Calculated properties

PBEsol+D3(BJ) run on In2SeS [P-6m2], +1.5% biaxial strain in the (0001) plane (remark: doubtful: it includes the strain energy of another functional's geometry) finished: ΔE vs. the undeformed cell = 11.39 meV/atom
PBE run on YInN2 [P4/mmm], at 3 GPa finished: computed band-gap energy = 0.00 eV
PBEsol run on intermetallic ErNbMo4 [F-43m] finished: average volume per atom = 17.7 Å^3/atom
PBEsol run on Ba2ScNbO6 (barium scandium niobium oxide) [P4/mmm] finished: ΔEf = -3.16 eV atom⁻¹
LDA run on SnMoO5 (tin molybdenum oxide) [P2_1/m], +1.6% equibiaxial strain in (001), other strain components zero finished: computed min. direct gap = 2.502 eV
PBEsol run on Ti2ZrO6 (titanium zirconium oxide) [Immm] finished: computed min. direct gap = 1.523 eV
PBE run on W3MoO12 (tungsten molybdenum oxide) [Pmm2], uniaxial [010] strain of +1.6% finished: lattice parameter along the a axis = 5.306 angstrom, lattice constant b = 10.87 angstrom, unit-cell parameter c = 4.002 angstrom, ρ = 6.038 g/cc, average nearest-neighbor distance ⟨dNN⟩ = 1.836 angstrom, smallest first-neighbour distance of oxygen = 1.719 angstrom
r2SCAN run on NaLiTa2O6 (sodium lithium tantalum oxide) [R32] finished: average volume per atom = 11.3 Å^3/atom
PBE run on Al2AsSb [P-4m2], uniaxial [110] strain of -2% (remark: without LO-TO splitting) finished: ω_max(Γ) = 354 cm-1
WC run on fcc aluminum finished: second-order elastic constant C44 = 35.70 GPa; vs observed: C44 28.4 GPa (fcc, single crystal, 298 K)
PET-OMAD-S (machine-learned potential) run on ZnLu2S4 (zinc lutetium sulfide) [Fd-3m] finished: average volume per atom = 21.8 Å^3/atom
AM05 run on AuCu3-type ScGa3 finished: electronic density of states near the Fermi level (within about 0.2 eV) = 0.432 states/eV per atom, Hill-averaged shear modulus GH = 46.95 GPa, E_Hill = 118.6 GPa, second-order elastic constant C11 = 149.9 GPa, second-order elastic constant C12 = 50.06 GPa, second-order elastic constant C44 = 45.06 GPa